At the EAM (force field) level, intermetallic Ta7Ag (#229) shows a mixing energy relative to Ta and Ag in the Im-3m structure of 118.8 meV atom⁻¹, a Poisson's ratio ν_H in the Hill approximation of 0.333, a longitudinal sound speed in the polycrystalline material of 4.003 km s⁻¹, a speed of sound (shear waves, polycrystal) of 2.006 km s⁻¹ and a Debye temperature (elastic) of 255.0 K.
At the SCAN level, TaAg3 (P4/mmm) (remark: doubtful: the cell and its end members may not have kept one structure) shows a mixing energy relative to Ta and Ag in the Im-3m structure of 370.8 meV atom⁻¹.